DFT results

Ta (P4$_2$/mnm), Cr solute by PBEsol on r2SCAN geometries (remark: the same calculation in r2SCAN missed its lab check) -> activation energy for interstitial diffusion at equilibrium, referenced to the most stable site 3.57 eV
hydroxylated bixbyite Y$_2$O$_3$(111) surface with 3.1 bridging OH groups per nm², O atom (in CHO2; bonded to C, and to Y of the surface) of reacted HCOOH (split into CHO2 (on Y) and H (on O)), θ = 0.52 nm⁻² by HSE06 ΔSCF on r2SCAN+rVV10 geometries (remark: its lab check passed, but had no case like this; other products may be lower) -> E$_B$(O 1s) (adsorbate-free surface E$_{vac}$ = 0, calibrated to one experimental line) 536.24 eV, XPS chemical shift of O 1s from the substrate component 3.43 eV